Calculated properties

Li2TiWO6 (R3)
functional: LDA+U
hole mass (harmonic mean over directions): 1.933 m_e

Bi₂Cl₂OSe (P4̄m2, tetragonal)
functional: DFT-PBEsol
lowest optical phonon at the zone centre (negative if imaginary): -93.36 cm⁻¹

C₆Nb₅Si (P31m, trigonal)
functional: DFT-PBEsol
volume: 12.4 Å³/atom

CoRu (Pm, monoclinic)
functional: AM05
net moment: 0.42 μB/atom